{"compound": "monoclinic K2NaAu3C6", "space_group": "C2/m", "method": "rSCAN", "remark": "doubtful: it includes the strain energy of another functional's geometry", "mixing enthalpy with respect to P4/mmm NaAuC2 and P4/mmm KAuC2 [meV atom⁻¹]": 12.79}
{"compound": "monoclinic KNa2Au3C6", "space_group": "C2/m", "method": "CAM-B3LYP", "remark": "doubtful: it includes the strain energy of another functional's geometry", "mixing enthalpy with respect to P4/mmm NaAuC2 and P4/mmm KAuC2 [meV atom⁻¹]": 16.28}